Simulation summary

rVV10 predicts that rhombohedral BiSbSe3 [#160] has a mean atomic volume of 29 Å³ per atom.

PBE+D3(BJ) gives rhombohedral In2SeS [#160] (+1.5% biaxial strain in the (0001) plane) a mean atomic volume of 28 Å³ per atom.